DFT results

With r²SCAN+rVV10, we obtain for rhombohedral C18H6Mg3O12 (R-3) a mean Bader charge (Mg) of 1.79 e, a mean Bader charge (H) of 0.11 e, a mean Bader charge (C) of 0.57 e and a mean Bader charge (O) of -1.36 e. Calculations on tetragonal Mn1 Ru4 V5 (P4/mmm) with r2SCAN yield a mean Bader charge (V) of 1.01 e, a mean Bader charge (Mn) of -0.50 e and a mean Bader charge (Ru) of -1.14 e. With r2SCAN, we obtain for rhombohedral Fe9 V2 Zr1 (R-3m) a mean Bader charge (Zr) of 1.62 e, a mean Bader charge (V) of 0.88 e and a mean Bader charge (Fe) of -0.37 e. With r2SCAN, we obtain for hexagonal Ba6 Na2 O17 Ru2 V2 (P63/mmc) a mean Bader charge (Na) of 0.88 e, a mean Bader charge (Ba) of 1.62 e, a mean Bader charge (Ru) of 2.01 e, a mean Bader charge (V) of 2.21 e and a mean Bader charge (O) of -1.17 e. Calculations on tetragonal Ca5 Sn1 Zn2 (I4/mcm) with r2SCAN yield a mean Bader charge (Ca) of 1.28 e, a mean Bader charge (Zn) of -1.77 e and a mean Bader charge (Sn) of -2.85 e. Calculations on orthorhombic Ba3 Ge4 In4 (Immm) with r2SCAN yield a mean Bader charge (Ba) of 1.21 e, a mean Bader charge (In) of 0.00 e and a mean Bader charge (Ge) of -0.91 e. With r2SCAN, we obtain for Li2Ti2Pt2GaAl (P-4m2) a mean Bader charge (Li) of 0.83 e, a mean Bader charge (Ti) of 1.42 e, a mean Bader charge (Pt) of -3.02 e, a mean Bader charge (Ga) of -0.06 e and a mean Bader charge (Al) of 1.60 e. Calculations on orthorhombic B7 Fe1 Nb3 (Cmcm) with r2SCAN yield a mean Bader charge (Nb) of 1.43 e, a mean Bader charge (Fe) of 0.34 e and a mean Bader charge (B) of -0.66 e. Calculations on monoclinic K3 La2 Pa1 Se6 (C2/m) with r²SCAN+rVV10 yield a mean Bader charge (K) of 0.80 e, a mean Bader charge (La) of 1.79 e, a mean Bader charge (Pa) of 2.01 e and a mean Bader charge (Se) of -1.33 e. Calculations on tetragonal Ba1 Cu5 Ga1 P2 (P4/mmm) with r2SCAN yield a mean Bader charge (Ba) of 1.35 e, a mean Bader charge (Cu) of 0.08 e, a mean Bader charge (Ga) of 0.17 e and a mean Bader charge (P) of -0.95 e. With r²SCAN+U, we obtain for monoclinic Ba3 O9 W2 Zn1 (C2) a mean Bader charge (Ba) of 1.59 e, a mean Bader charge (Zn) of 1.41 e, a mean Bader charge (W) of 2.80 e and a mean Bader charge (O) of -1.31 e. Calculations on tetragonal La4 Ni1 Pd1 (P4/mcc) with r2SCAN yield a mean Bader charge (La) of 0.73 e, a mean Bader charge (Ni) of -1.46 e and a mean Bader charge (Pd) of -1.47 e. Calculations on triclinic H1 I3 Li1 (P-1) with r²SCAN+rVV10 yield a mean Bader charge (Li) of 0.90 e, a mean Bader charge (H) of 0.01 e and a mean Bader charge (I) of -0.30 e. Calculations on tetragonal holmium oxychloride (P4/nmm) with r2SCAN yield a mean Bader charge (Ho) of 2.18 e, a mean Bader charge (O) of -1.38 e and a mean Bader charge (Cl) of -0.79 e. With r²SCAN+rVV10, we obtain for monoclinic Ag2 Ba1 Se2 (C2/c) a mean Bader charge (Ag) of 0.23 e, a mean Bader charge (Ba) of 1.46 e and a mean Bader charge (Se) of -0.96 e. Calculations on triclinic F19 O5 V6 (P1) with r²SCAN+U+rVV10 yield a mean Bader charge (V) of 2.48 e, a mean Bader charge (O) of -0.74 e and a mean Bader charge (F) of -0.59 e. Calculations on C15 DyMn2 with r2SCAN yield a mean Bader charge (Dy) of 1.25 e and a mean Bader charge (Mn) of -0.62 e. With r²SCAN+rVV10, we obtain for orthorhombic Ba1 Se4 Y2 (Pnma) a mean Bader charge (Ba) of 1.45 e, a mean Bader charge (Y) of 1.98 e and a mean Bader charge (Se) of -1.35 e. Calculations on Ni5Rh6Pt (Cmmm) with r2SCAN yield a mean Bader charge (Ni) of 0.23 e, a mean Bader charge (Rh) of -0.12 e and a mean Bader charge (Pt) of -0.42 e. Calculations on monoclinic NaClO4·H2O (C2/c) with r2SCAN yield a mean Bader charge (Na) of 0.91 e, a mean Bader charge (H) of 0.62 e, a mean Bader charge (Cl) of 3.39 e and a mean Bader charge (O) of -1.11 e. Calculations on orthorhombic Ag1 S1 Y2 (Cmcm) with r2SCAN yield a mean Bader charge (Y) of 1.67 e, a mean Bader charge (Ag) of -1.61 e and a mean Bader charge (S) of -1.72 e. With r2SCAN, we obtain for Ti8PdZn3 (P4/mmm) a mean Bader charge (Pd) of -1.46 e and a mean Bader charge (Zn) of -1.13 e. Calculations on HfZr2CoRh2Al3 (Amm2) with r2SCAN yield a mean Bader charge (Hf) of 1.59 e, a mean Bader charge (Zr) of 1.56 e, a mean Bader charge (Co) of -3.13 e, a mean Bader charge (Rh) of -2.57 e and a mean Bader charge (Al) of 1.19 e. With r²SCAN+U, we obtain for In3VF6 (Pnnm) a mean Bader charge (In) of 0.87 e, a mean Bader charge (V) of 2.11 e and a mean Bader charge (F) of -0.79 e. Calculations on NbW2Ir3 (P4/mmm) with r2SCAN yield a mean Bader charge (Nb) of 1.15 e, a mean Bader charge (W) of 0.94 e and a mean Bader charge (Ir) of -1.01 e. Calculations on orthorhombic Cu1 In1 Mg1 (Pnma) with r2SCAN yield a mean Bader charge (Mg) of 1.51 e, a mean Bader charge (Cu) of -0.96 e and a mean Bader charge (In) of -0.55 e. With r2SCAN, we obtain for monoclinic Am1 Ca2 Na3 O6 (C2/m) a mean Bader charge (Na) of 0.87 e, a mean Bader charge (Ca) of 1.54 e, a mean Bader charge (Am) of 2.33 e and a mean Bader charge (O) of -1.33 e. Calculations on rhombohedral Br6 Ca1 K2 Sn1 (R3) with r²SCAN+rVV10 yield a mean Bader charge (K) of 0.86 e, a mean Bader charge (Ca) of 1.56 e, a mean Bader charge (Sn) of 1.23 e and a mean Bader charge (Br) of -0.75 e. Calculations on orthorhombic Au1 Ge1 S1 (Amm2) with r2SCAN yield a mean Bader charge (Au) of -0.18 e, a mean Bader charge (Ge) of 0.90 e and a mean Bader charge (S) of -0.71 e. With r²SCAN+U+rVV10, we obtain for monoclinic Cl5 Co1 K1 Pb1 (C2/c) a mean Bader charge (K) of 0.88 e, a mean Bader charge (Pb) of 1.35 e, a mean Bader charge (Co) of 1.24 e and a mean Bader charge (Cl) of -0.69 e. Calculations on NaLiZn2Br6 (C2/c) with r²SCAN+rVV10 yield a mean Bader charge (Na) of 0.87 e, a mean Bader charge (Li) of 0.92 e, a mean Bader charge (Zn) of 1.04 e and a mean Bader charge (Br) of -0.65 e. Calculations on hexagonal Mn2 Pt3 Sr1 (P6/mmm) with r2SCAN yield a mean Bader charge (Sr) of 1.43 e, a mean Bader charge (Mn) of 0.81 e and a mean Bader charge (Pt) of -1.02 e.